Simulation summary

W4SeS7 in Cm, -2.4% biaxial strain in the (100) plane, other dimensions held by PBE+D3(BJ) -> average nearest-neighbor distance ⟨dNN⟩ 2.402 Å, smallest first-neighbour distance of tungsten 2.388 Å, distance from W to its farthest first-shell neighbor 2.517 Å
F₆HfZn in Fm3̄m, cell parameters taken from NiHfF₆ by GGA-PBE -> average nearest-neighbor distance ⟨dNN⟩ 2.002 Å, mean Zn-site bond distance (CN = 6) 2.027 Å
S in Pbam, uniaxially strained by +2% along [001], zero transverse strain by PBE+D3(BJ) -> average nearest-neighbor distance ⟨dNN⟩ 2.012 Å, smallest first-neighbour distance of sulfur 2.012 Å, distance from S to its farthest first-shell neighbor 2.012 Å
C₂SiTi in R3m, cell parameters taken from HfSiC₂ by GGA-PBE -> average nearest-neighbor distance ⟨dNN⟩ 2.016 Å, mean Ti-site bond distance (CN = 4) 2.101 Å
Ba₂BiO₆Sc in Amm2, cell parameters taken from Ba₂ScTaO₆ by GGA-PBE -> average nearest-neighbor distance ⟨dNN⟩ 2.225 Å, mean Bi-site bond distance (CN = 6) 2.075 Å
HfO₆Si₂ in C222, shear strain of +1.5% between the [001] and [100] directions by GGA-PBE -> average nearest-neighbor distance ⟨dNN⟩ 1.664 Å, smallest first-neighbour distance of hafnium 1.940 Å, distance from Hf to its farthest first-shell neighbor 1.943 Å
rock-salt BaSe, +2.4% biaxial (001) strain at constant perpendicular cell length by GGA-PBE -> average nearest-neighbor distance ⟨dNN⟩ 3.336 Å, smallest first-neighbour distance of selenium 3.336 Å, distance from Se to its farthest first-shell neighbor 3.416 Å
C₂Hf₂N₃Ti₃ in Cm, -4.5% biaxial (010) strain at constant perpendicular cell length by GGA-PBEsol -> average nearest-neighbor distance ⟨dNN⟩ 2.083 Å, smallest first-neighbour distance of nitrogen 2.066 Å, distance from N to its farthest first-shell neighbor 2.184 Å